| Crystal | Symmetry | System | Functional | Remark | Result |
|---|---|---|---|---|---|
| NbN | Fm-3m | [100] tensile test at a constant confining pressure of 8 GPa, other stresses relaxed, stress and strain measured from the hydrostatically compressed state | DFT-r2SCAN | in r2SCAN the structure is unstable, or nearly so, even before it's strained | enthalpy per atom at 1% tensile strain relative to zero strain 2.3 meV/atom; enthalpy per atom at 2.5% tensile strain relative to zero strain 13.1 meV/atom; enthalpy per atom at 5% tensile strain relative to zero strain 46.3 meV/atom; enthalpy per atom at 7.5% tensile strain relative to zero strain 91.9 meV/atom; enthalpy per atom at 10% tensile strain relative to zero strain 144.3 meV/atom; enthalpy per atom at 12.5% tensile strain relative to zero strain 200.3 meV/atom |
| Co | P6_3/mmc | [0001] tensile test under a steady hydrostatic tensile preload of 2 GPa, otherwise free to deform, stress and strain zeroed after preloading | DFT-PBEsol | past the first instability in PBEsol | enthalpy per atom at 12.5% tensile strain relative to zero strain 150.2 meV/atom; enthalpy per atom at 15% tensile strain relative to zero strain 203.4 meV/atom; enthalpy per atom at 17.5% tensile strain relative to zero strain 260.0 meV/atom; enthalpy per atom at 20% tensile strain relative to zero strain 318.9 meV/atom; enthalpy per atom at 22.5% tensile strain relative to zero strain 378.8 meV/atom; enthalpy per atom at 25% tensile strain relative to zero strain 438.8 meV/atom |
| CoAl | Pm-3m | [111] tensile test under a steady hydrostatic tensile preload of 2 GPa, otherwise free to deform, stress and strain zeroed after preloading | DFT-r2SCAN | run without spin, though a magnetic state lies lower at the highest stress | enthalpy per atom at 30% tensile strain relative to zero strain 494.4 meV/atom; enthalpy per atom at 32.5% tensile strain relative to zero strain 544.0 meV/atom |
| InAs | F-43m | [100] tensile test at a constant confining pressure of 4 GPa, other stresses relaxed, stress and strain measured from the hydrostatically compressed state | DFT-r2SCAN | past the first instability in r2SCAN | enthalpy per atom at 22.5% tensile strain relative to zero strain 248.0 meV/atom; enthalpy per atom at 25% tensile strain relative to zero strain 304.1 meV/atom; enthalpy per atom at 27.5% tensile strain relative to zero strain 362.6 meV/atom; enthalpy per atom at 30% tensile strain relative to zero strain 422.3 meV/atom; enthalpy per atom at 32.5% tensile strain relative to zero strain 481.4 meV/atom; enthalpy per atom at 35% tensile strain relative to zero strain 536.4 meV/atom |
| Al3Sc | Pm-3m | L12 structure, tension along [100] at a constant pressure of 8 GPa, other stresses relaxed, stress and strain taken relative to the hydrostatic state | DFT-r2SCAN | - | enthalpy per atom at 1% tensile strain relative to zero strain 1.1 meV/atom; enthalpy per atom at 2.5% tensile strain relative to zero strain 6.9 meV/atom; enthalpy per atom at 5% tensile strain relative to zero strain 26.6 meV/atom; enthalpy per atom at 7.5% tensile strain relative to zero strain 57.2 meV/atom; enthalpy per atom at 10% tensile strain relative to zero strain 96.6 meV/atom; enthalpy per atom at 12.5% tensile strain relative to zero strain 142.2 meV/atom |